1. TlCdInBr4 (P21/m): r2SCAN+rVV10 E_form -0.88 eV per atom
2. MgZnGa (Amm2): r²SCAN DOS at the Fermi level 0.31 per eV per atom
3. Sr3Al3N5 (P-1): r²SCAN elastic tensor component C24 3.1 GPa, elastic tensor component C25 0.0 GPa, elastic tensor component C26 22.7 GPa, elastic tensor component C34 7.6 GPa, elastic tensor component C35 -28.1 GPa, elastic tensor component C36 -2.3 GPa
4. MgPd4Bi (C2/m): r²SCAN real part ε1 of the complex permittivity for 633 nm light -7.5, absorptive part ε2 of the complex permittivity for 633 nm light 15
5. Mn6O7F5 (P1): r2SCAN+U average Bader volume per Mn atom 7.9 Å3, average Bader volume per O atom 12.8 Å3, average Bader volume per F atom 12.2 Å3
6. BiSc8S4 (I4/m): r²SCAN Im ε_inter at ħω = 3 eV 8.3, Im ε_inter at ħω = 5 eV 5.1
7. Co3Si (I4/mcm): r²SCAN E_form -0.13 eV per atom
8. Ca6Ir2In (Immm): r²SCAN shortest Ir–Ir distance 2.59 Å, shortest Ir–In distance 2.81 Å, shortest Ca–Ir distance 2.85 Å, shortest Ca–In distance 3.33 Å
9. MgAg6Zn5 (Immm): r²SCAN unscreened Drude plasma energy 8.38 eV, lowest of the three principal unscreened plasma energies 8.05 eV, −ε′/ε″ (633 nm) 2.8, solar absorptance at zero transmittance 18 %, T_vis of a 10 nm film 41 %, spectral extent of optical hyperbolicity 0.00 eV
10. Cr3AlB4 (Pmmm): r²SCAN elastic tensor component C11 426 GPa, elastic tensor component C12 89.4 GPa, elastic tensor component C13 93.5 GPa, elastic tensor component C22 552 GPa, elastic tensor component C23 97.6 GPa, elastic tensor component C33 480 GPa
11. C4H12Br4CuN2 (C2/c): r2SCAN+rVV10 shifted to the HSE06 gap b-axis refractive index at 589 nm 1.92, refractive index at 589 nm for light polarized along a 2.13, refractive index at 589 nm normal to the ab plane 2.33
12. Ba6ZnRu2O12 (C2/m): r²SCAN average on-site plus induced spin moment μs per Ru 2.8 Bohr magnetons
13. Mg2In5 (C2/c): r²SCAN σ_abs/V for a small spherical nanoparticle in water at λ = 400–700 nm 3.3 μm²/μm³, σ_abs/V for a small spherical nanoparticle in water at λ = 700–1350 nm 0.80 μm²/μm³
14. BaIrPd2Ga4 (R-3m): r²SCAN shortest Pd–Ga distance 2.61 Å, shortest Ir–Ga distance 2.62 Å, shortest Ba–Ga distance 3.37 Å
15. LuPtP (P-6m2): r²SCAN Im ε_inter at ħω = 0.5 eV 17, Im ε_inter at ħω = 0.75 eV 23, Im ε_inter at ħω = 1 eV 13, Im ε_inter at ħω = 1.25 eV 4.3, Im ε_inter at ħω = 1.5 eV 10, Im ε_inter at ħω = 2 eV 14
16. AuGaI3Br (P1): r2SCAN+rVV10 hole effective mass at 4° from the c axis 0.45 m_e, effective hole mass 10° away from the [1−10] direction 4.9 m_e, effective hole mass 20° away from the [111] direction 8.5 m_e